At the harmonic transition-state theory on RPBE//rev-vdW-DF2 level, the SiCH3* + H* -> CH4* + Si* step on the Pt(111) slab shows a log10 of the forward rate constant in s⁻¹ (200 °C, per site at unit coverages) of -10.3, a log10 of the forward rate constant in s⁻¹ (300 °C, per site at unit coverages) of -6.2, a log10 of the forward rate constant in s⁻¹ (400 °C, per site at unit coverages) of -3.4 and a log10 of the backward rate constant in s⁻¹ (300 °C, per site at unit coverages) of -1.4. According to r2SCAN with half a core hole, an O atom (neighbours Zn at 1.85 Å (which has 4 O), Zn at 1.92 Å (5 O), Zn at 2.07 Å (4 O), In at 2.13 Å (5 O)) in a-InGaZnO4 obtained at a quenching rate of 3 K ps⁻¹ (defect-free, quenched sample 6, 1 eV broadening, energy scale calibrated to ZnO's measured peak) (remark: such values missed their lab check; a learned potential made the glass) has an onset of the O K-edge absorption (where the cross-section reaches 0.25 Mb) of 532.18 eV, a centroid of the O K-edge absorption (over 528 to 548 eV) of 539.10 eV, a peak energy of the O K-edge absorption (1st of 2 peaks) of 535.4 eV and a peak energy of the O K-edge absorption (2nd of 2 peaks) of 537.7 eV. According to hybrid DFT (HSE06), Ni migration by the interstitial mechanism in Si2N2O (Cmc21) (path: the lowest for long-range travel along one line, charge +1) (remark: a rival form or path lies close; the supercell may bias an open shell's anisotropy; not checked against measurements) has a lowest principal value of the saddle's elastic dipole less the ground state's orientation average (positive if it expands the crystal) of 1.0 eV, a middle principal value of the saddle's elastic dipole less the ground state's orientation average (positive if it expands the crystal) of 2.3 eV and a highest principal value of the saddle's elastic dipole less the ground state's orientation average (positive if it expands the crystal) of 5.6 eV. At the r2SCAN ΔSCF on r2SCAN+rVV10 geometries level, a C atom (bonded to 2 H, N and C) of intact adsorbed HNEtMe on hydroxylated monoclinic HfO2(-111), with 2.3 terminal OH and 2.3 bridging OH per nm² (coverage 0.76 per nm²) (remark: not checked against measurements) shows a core-level C 1s binding-energy shift (relative to C bonded to 2 H, N and C in gaseous HNEtMe) of -0.45 eV, an initial-state part of the C 1s shift (relative to C bonded to 2 H, N and C in gaseous HNEtMe) of 0.84 eV and a final-state (screening) part of the C 1s shift (relative to C bonded to 2 H, N and C in gaseous HNEtMe) of -1.29 eV. According to DFT (r2SCAN), Co at the Mo(110)/N-terminated wurtzite AlN(000-1) coincidence interface (most stable site, one solute atom per 0.84 nm², matched at 6:5 surface cells, rotated by 19.5°, AlN strained by 1.4% and -0.6%) (remark: an idealized interface, with no sites tried inside the AlN) has a shortest Co-N distance from the solute of 2.54 Å, a shortest Co-Mo distance from the solute of 2.57 Å, a shortest Co-Al distance from the solute of 2.75 Å, a Bader charge of the Co solute of -0.05 e, a Hirshfeld magnetic moment of the Co solute of 1.82 μB and a Voronoi volume of the Co solute of 14.8 Å³. At the PBEsol ΔSCF on r2SCAN geometries level, the Ti_Mo–Se_S center in molybdenite (MoS2) (P63/mmc, hexagonal) (2H polytype, at the measured lattice, charge -2, atom: Se with 1 Ti at 2.52 Å, 2 Mo at 2.52 Å and 7 S at 3.18 to 3.22 Å, part of the defect) (remark: such values missed their lab check, which had only other elements) shows a core-level Se 3d binding-energy shift (relative to Se on S's site at charge 0) of -1.21 eV. According to r2SCAN+rVV10//rev-vdW-DF2, the reaction RhCp(CO)2* → Rh(CO)2* + (Cp)* on Rh(211) precovered with 1.7 (Cp) per nm² (1.78 nm² cell) (remark: the same calculation in rev-vdW-DF2 missed its lab check on clean surfaces' barriers; the layer rearranges into a higher form than its reference, and a lower one may exist; the search may have missed a lower arrangement of the layer; the slab's lower magnetic state isn't used) has an energy of the transition state relative to the gas-phase reactant of -4.30 eV. According to DD-r2SCAN, O on C's site next to Sc on Si's site in 4H-SiC (P63mc) (on the hexagonal site of C and the quasi-cubic site of Si, net spin 1 μB at charge 0 and 0 μB at charge -1) (remark: from an extrapolated curve; such barriers missed their lab check, and real ones can be far lower) has a classical capture barrier from the configuration-coordinate curves (hole capture at charge -1) of 2.48 eV. At the DFT (r2SCAN) level, an O atom (bonded to 3 In and 1 Zn; 3.75 Å from the defect) at interstitial H (charge -1; as a hydroxyl; nearest metals Zn at 2.5 Å, Zn at 2.5 Å, In at 2.6 Å, In at 2.9 Å and In at 3.1 Å) in amorphous In-Zn-O with In:Zn = 1:1 (remark: not checked against measurements; a learned potential made the glass; it may ionize in a larger cell; metals trap two of the electrons, and in HSE06 such forms are almost never as stable as charge +1; includes a lasting rearrangement of the glass; without the cell's charged background, about 0.2 eV higher per unit of positive charge; with the core hole its sign may differ) shows an initial-state O 1s binding-energy shift (relative to its element's mean in the defect-free film) of 0.10 eV and an initial-state O 1s binding-energy shift (relative to the same atom without the defect) of 0.17 eV. At the hybrid DFT (HSE06) level, the V_O–Ti_Hf center in hafnon (HfSiO4) (charge -1, spin 1/2, about Cs symmetry, nucleus: O with 1 Si at 1.61 Å, 1 Ti at 2.11 Å and 1 Hf at 2.20 Å, 2.11 Å from the atom with the most spin) shows an isotropic ¹⁷O hyperfine coupling a of 5.08 MHz, an axial ¹⁷O hyperfine coupling b (A∥ = a + 2b) of -1.73 MHz, a quadrupole coupling eQVzz/h of ¹⁷O of 3.10 MHz, a field-gradient asymmetry η of 0.86, a net spin on the atom (in its Voronoi cell) of 0.016 electrons and a net s spin on the atom (in its PAW sphere) of -0.001 electrons. According to r2SCAN-D4//ωB97X-D3(BJ), the gas-phase protolysis Sn(CH3)4 + CH3CH2OH → Sn(CH3CH2O)(CH3)3 + CH4 (remark: the same calculation in ωB97M-V missed its lab check on activation energies) has an activation enthalpy at 298 K (from separated reactants, singlet path) of 109.8 kJ/mol. According to DFT (r2SCAN), BN (P63mc, hexagonal) (wurtzite structure, in tension along [10-10], other stresses relaxed) has a Young's modulus (at small strain) of 952 GPa. At the RPBE on r2SCAN+rVV10 geometries level, V/1T-HfSe2 monolayer with one upper-face Se monovacancy (one V atom, no substrate) (remark: not checked against measurements; may not be converged) shows a barrier to pass through the sheet from where it lands (from above) of 1.48 eV and a barrier to pass through the sheet from where it lands (from below) of 1.90 eV. According to DFT (LDA), t-phase ZrO2 (space group P42/nmc) with 9.38 cation% La and 9.38 cation% V (stress-free, one quasi-random Zr26La3V3O64 cell) (remark: not checked against measurements; the tetragonal cell is distorted, and is tetragonal only on average) has a shortest edge of the pseudocubic cell of 5.082 Å, a middle edge of the pseudocubic cell of 5.114 Å and a longest edge of the pseudocubic cell of 5.149 Å. At the harmonic transition-state theory on optB88-vdW//rev-vdW-DF2 level, the step CH3OH* + F* → CH3O* + HF* on Ru(0001) with a preadsorbed F coverage of 11.8 nm⁻² (1.02 nm² cell) (remark: the same calculation in rev-vdW-DF2 missed its lab check on clean surfaces' barriers; an adsorbed state may be short-lived; only an estimate, as no saddle converged) shows a log10 of the backward rate constant in s⁻¹ (300 °C, per site at unit coverages) of 3.3. At the rev-vdW-DF2 level, the dissociation of adsorbed MoF5 into adsorbed MoF4 and F on the Cl-covered, Si-terminated Mo3Si(110) surface (7.4 Cl nm⁻²) (1.35 nm² cell) (remark: this method missed its lab check on clean surfaces' barriers; the saddle has no imaginary mode on a rigid slab; the layer rearranges into a higher form than its reference, and a lower one may exist) shows an energy of the transition state less that on the clean surface, both relative to the gas of 2.06 eV. At the binary-encounter-Bethe (BEB) theory on Hartree-Fock orbitals with an ωB97M-V threshold level, gaseous CoCp(NH3) (name: ammine(cyclopentadienyl)cobalt) (remark: not checked against measurements) shows an electron-impact ionization rate coefficient (Maxwellian electrons, kT = 2 eV) of 1.6e-15 m³/s and an electron-impact ionization rate coefficient (Maxwellian electrons, kT = 3 eV) of 7.5e-15 m³/s. According to PBEsol ΔSCF on r2SCAN+rVV10 geometries, a surface Cu atom (bonded to 8 Cu, and to O of the adsorbate; 0.1 Å above the adsorbate-free surface's top heavy atom; one of 4 alike) beside intact adsorbed O2 on clean Cu(100) (coverage 0.99 per nm²) has a core-level Cu 2p3/2 binding energy (from the Fermi level, calibrated to one measured line) of 932.34 eV and a core-level Cu 2p3/2 binding-energy shift (relative to the substrate's own line) of -0.47 eV. At the r2SCAN-D4/SMD//B3LYP-D4 with 12 explicit outer waters level, the ionization of [Ce(C10H13N2O8)(H2O)2] in water to its conjugate base [Ce(C10H12N2O8)(H2O)2]⁻ and H⁺ (ligand, in any protonation state: ethylenediaminetetraacetate) (remark: the same calculation in ωB97M-V/SMD missed its lab check; the method's mean absolute error on like measurements is 2.6 log units; Ce's f orbital was held fixed, which can move it by several kJ/mol) shows a pKa at 25 °C of 3.3. According to TASK, near-interface N_O plus H in an a-Al2O3/a-In3GaZn2O8 stack (6.9 Å into the amorphous In3GaZn2O8 from interface 1) (remark: one site in one model; the glass itself may hold the carrier; includes a wider rearrangement of the stack; an unsure charge correction; its depth differs with its charge; the same calculation in HSE06 missed its lab check) has a transition level above valence band of amorphous In3GaZn2O8 (+6/+5) of 0.59 eV and a transition level above valence band of amorphous In3GaZn2O8 (+5/0) of 0.58 eV. At the RPBE//rev-vdW-DF2 level, SiH2I2(ads) → SiH2I(ads) + I(ads) on Si-terminated CoSi2(111), iPr-dad-precovered at 0.7 nm⁻² (1.49 nm² cell, iPr-dad: 1,4-diisopropyl-1,4-diazabutadiene) (remark: DFT didn't follow the whole path; the reactant is unbound in this method, so this means little) shows an activation barrier from the adsorbed reactant of 0.81 eV. According to r2SCAN+rVV10//rev-vdW-DF2, the reaction Ni(CH2CHCH2)2* → Ni(CH2CHCH2)(CH2CHCH)* + H* on Ni-terminated δ-Ni2Si(100) (axes b < a < c) precovered with 7.6 H per nm² (1.05 nm² cell) (remark: the same calculation in rev-vdW-DF2 missed its lab check on clean surfaces' barriers; the layer rearranges into a higher form than its reference, and a lower one may exist) has an activation barrier from the adsorbed reactant of 0.78 eV and an energy of the transition state relative to the gas-phase reactant of -1.82 eV. According to DFT (r2SCAN), an ordered alloy with C substituting for 1 of 16 Ge atoms in Ge (Fd-3m, cubic) (neutral Ge15C cell of symmetry F-43m) has a mean lattice constant a (of the host's cell) of 5.555 Å. At the DFT (PBEsol) level, an isolated 0.52 nm thick (100) slab of Ni (Fm-3m, cubic) (3 atomic layers) shows a relaxed interlayer spacing (layers 1 and 2 from the top) of 1.681 Å and a relaxed interlayer spacing (layers 2 and 3 from the top) of 1.681 Å. At the RPBE ΔSCF on r2SCAN+rVV10 geometries level, a surface Co atom (bonded to 9 Co, and to Al of the adsorbate; 0.1 Å below the adsorbate-free surface's top heavy atom; one of 2 alike) beside the adsorbed product of the step AlCl3 → AlCl2* + Cl* on clean Co(0001) (coverage 1.19 per nm²) (remark: its lab check passed, but had no case like this; the product may have lower forms; about the mean of a spin-split line) shows a core-level Co 2p3/2 binding-energy shift (relative to the substrate's own line) of -0.07 eV. According to r2SCAN + harmonic transition-state theory, a Si dangling bond (backed by three C) near the interface of SiO2 on 4H-SiC(11-20) (0.8 Å into the 4H-SiC from interface 2, total charge -1, reaction: Si-H → H in one of that atom's back bonds) (remark: one path at one site in one model; only H's modes are counted; no tunnelling; the same calculation in HSE06 missed its lab check) has a kinetic isotope effect on the reverse rate, hydrogen over deuterium (at 125 °C) of 2.0 and a kinetic isotope effect on the reverse rate, hydrogen over deuterium (at 400 °C) of 1.7. According to HSE06 ΔSCF on r2SCAN geometries, an O atom (neighbours Ga at 1.82 Å (which has 4 O), Zn at 1.93 Å (4 O), Zn at 1.95 Å (4 O); 3.23 Å from the defect) at an O vacancy holding one H (charge -1; as H on metal; the missing O was bonded to 1 Ga and 2 Zn; nearest metals Zn at 1.4 Å, Ga at 1.6 Å, Zn at 2.3 Å, Zn at 3.2 Å and Zn at 3.3 Å) in amorphous Ga-Zn oxide (Ga:Zn = 1:2) (remark: not checked against measurements; a learned potential made the glass; metals trap two of the electrons, and in HSE06 such forms are almost never as stable as charge +1; without the cell's charged background, about 0.2 eV higher per unit of positive charge) has a core-level O 1s binding-energy shift (relative to its element's mean in the defect-free film) of -0.19 eV. According to r2SCAN on HSE06 geometries, a Be_Al center in wurtzite AlN (P63mc, hexagonal) (charge 0, spin 1/2, about C3v symmetry, nucleus: N with 1 Be at 1.72 Å and 3 Al at 1.89 to 1.91 Å, 3.23 Å from the atom with the most spin, mean of 3 alike) has a quadrupole coupling eQVzz/h of ¹⁴N of -0.40 MHz and a net spin on the atom (in its Voronoi cell) of 0.029 electrons. At the DFT (PBEsol) level, a single Nb adatom on a WS2 monolayer (remark: the same calculation in r2SCAN+rVV10 missed its lab check on barriers; the adatom is metastable, as it's lower once it enters or rearranges the surface) shows a hopping diffusion barrier in the easiest direction of 0.794 eV. According to r2SCAN+rVV10, Sc/V co-substituted HfO2 (monoclinic, P21/c) with cation fractions of 6.25% and 6.25%, respectively (stress-free, one quasi-random Hf28Sc2V2O64 cell) (remark: not checked against measurements) has a mean optical permittivity of 4.86. According to DFT (r2SCAN), the O_i–F_i center in c-Si (net spin 1 μB at charge 0 and 0 μB at charge -1, in a metastable form at charge 0) (remark: one charge is never the lowest (negative U)) has a mass-weighted displacement ΔQ between the charge states (0/-1) of 1.73 amu^½ Å and a largest displacement of an atom between the charge states (0/-1) of 0.18 Å. At the ωB97M-V//r2SCAN+rVV10 level, the reaction GaCl3(g) + H* → GaCl2* + HCl(g) (exchange with a surface group; the molecule's Cl atom bonds to the surface group's H atom, and the rest of the molecule stays on the surface) at a surface In atom on InN(0001):H (H on three top atoms in four, 1.30 nm² cell) (remark: not checked against measurements) shows an adsorption energy before reaction (negative if bound) of -1.68 eV and a reaction energy (from the separated reactants to the separated products) of -1.10 eV.